Simulation summary

rhombohedral CGaTa₂ (#160) by vdW-DF2 => formation energy per atom -0.40 eV/atom